First-principles data

monoclinic InThMo2N5 (P2_1/m, No. 11); r²SCAN; mass density: 7.29 g/cm³; energy relative to competing phases: 83 meV per atom; E_coh: 5.62 eV per atom; density of states at the Fermi level: 0.20 per eV per atom
Mn2FeCo (P4/mmm); r²SCAN; site magnetic moment (max.): 3.68 μ_B; magnetization: 0.70 T; spin polarization ratio at the Fermi energy (absolute value): 85 %; energy of the lowest non-ferromagnetic order relative to the ferromagnetic state: -126 meV per magnetic atom